Calculated properties

r2SCAN gives an O atom (bonded to 2 In and 1 Ga at 1.83 to 2.20 Å) in In-Ga-Zn oxide (amorphous, 3:2:1 metal atomic ratio) (undefected host, quenched structure no. 3) (remark: such values missed their lab check; a learned potential made the glass) a NQCC C_Q for ¹⁷O of 3.85 MHz and a η$_{Q}$ of 0.82.
HSE06 on r²SCAN geometries gives an O atom (bonded to 3 In and 1 Ga; 3.72 Å from the defect) at interstitial H (charge -1; as a hydroxyl; nearest metals Ga at 2.3 Å, Ga at 2.6 Å, In at 2.6 Å, In at 2.9 Å and Ga at 3.1 Å) in amorphous In-Ga-O with In:Ga = 1:1 (remark: such values missed their lab check; a learned potential made the glass; metals trap two of the electrons, and in HSE06 such forms are almost never as stable as charge +1; includes a lasting rearrangement of the glass) a NQCC C_Q for ¹⁷O of 2.29 MHz.
LAK on r²SCAN geometries gives an O atom (bonded to 1 Ga and 2 Zn; 3.17 Å from the defect) at interstitial H (charge +1; as a hydroxyl; nearest metals Ga at 2.4 Å, Zn at 2.4 Å, Ga at 3.0 Å, Zn at 3.1 Å and Zn at 3.5 Å) in amorphous Ga-Zn oxide (Ga:Zn = 1:1) (remark: such values missed their lab check; a learned potential made the glass) a NQCC C_Q for ¹⁷O of 4.01 MHz.
LAK on r²SCAN geometries predicts that an O atom (bonded to 4 Zn; 3.68 Å from the defect) at interstitial H (charge -1; as a hydroxyl; nearest metals Zn at 2.4 Å, Zn at 2.9 Å, In at 2.9 Å, Zn at 2.9 Å and In at 3.0 Å) in amorphous In-Zn-O with In:Zn = 1:3 (remark: such values missed their lab check; a learned potential made the glass; it may ionize in a larger cell; metals trap two of the electrons, and in HSE06 such forms are almost never as stable as charge +1; includes a lasting rearrangement of the glass) has a NQCC C_Q for ¹⁷O of 2.49 MHz.